Simulation summary

## Pt3Ni7 (Pmm2)
PBEsol results
density of states within about 0.2 eV of the Fermi level: 1.598 states/eV per atom
spin polarisation near the Fermi level: -59.78 %
shear modulus (Hill average): 91.20 GPa
Young's modulus (Hill average): 242.8 GPa
largest spin moment on one atom: 0.710 μB
Poisson's ratio (Hill average): 0.331

## ordered InAs0.2Sb0.8 (11-20) surface (R-3m), 6.3 Å film
HSE12s results
remark: doubtful
density of states within about 0.2 eV of the Fermi level: 0.347 states/eV per atom

## HfPt2 (0 0 1) surface (I4/mmm), 13.0 Å film
HSE06 results
density of states within about 0.2 eV of the Fermi level: 0.409 states/eV per atom

## CaCu2Si (10-10) surface (R-3m), 3.5 Å film
LDA results
density of states within about 0.2 eV of the Fermi level: 0.366 states/eV per atom

## Sc2Ti2CBi2 (0 0 1) surface (I4/mmm), 22.3 Å film
r2SCAN results
density of states within about 0.2 eV of the Fermi level: 0.697 states/eV per atom

## TiAu4 (I4/m)
LDA (VWN) results
remark: doubtful: the average over energy may be far from the value at the Fermi level itself, and can even change the other way
density of states within about 0.2 eV of the Fermi level: 0.717 states/eV per atom

## BaLa2Co (P-3m1), (10-10) surface, 10.5 Å film
PBEsol results
density of states within about 0.2 eV of the Fermi level: 1.151 states/eV per atom

## HfGeTe, (100) film, about 10 Å thick
vdW-DF3-opt2 results
density of states within about 0.2 eV of the Fermi level: 0.331 states/eV per atom

## Nb4RhPt3 (P4/mmm), (110) surface, 3.9 Å film
PBEsol results
density of states within about 0.2 eV of the Fermi level: 1.120 states/eV per atom

## SbSe2 (P-3m1), sheet, 1 layer
rVV10 results
density of states within about 0.2 eV of the Fermi level: 0.718 states/eV per atom

## YCu4P2 (0 0 1) surface (P42/mnm), 5.6 Å film
r2SCAN results
density of states within about 0.2 eV of the Fermi level: 0.298 states/eV per atom

## IrPt3 (Pm-3m)
HSE06 results
density of states within about 0.2 eV of the Fermi level: 0.989 states/eV per atom
mean Fermi velocity: 4.970 10⁵ m/s

## Ir2Co5 (C2/m)
PBEsol results
density of states within about 0.2 eV of the Fermi level: 1.585 states/eV per atom
spin polarisation near the Fermi level: 0.09 %
largest spin moment on one atom: 0.915 μB

## AgCuZn2 (11-20) surface (R-3m), 5.5 Å film
vdW-DF-C09 results
remark: doubtful
density of states within about 0.2 eV of the Fermi level: 0.325 states/eV per atom

## hexagonal PdTe (11-20) surface, 12.5 Å film
PBEsol results
density of states within about 0.2 eV of the Fermi level: 0.458 states/eV per atom

## Ti3Mo (1 1 0) surface (Imma), 9.0 Å film
PBEsol results
density of states within about 0.2 eV of the Fermi level: 1.502 states/eV per atom